[rev-vdW-DF2] CH3N(CH2)CH3(ads) on Mo(110): shortest C-Mo distance (adsorbate C, surface Mo) = 2.30 Å, shortest N-Mo distance (adsorbate N, surface Mo) = 2.24 Å, longest C-N bond length in the adsorbate = 1.50 Å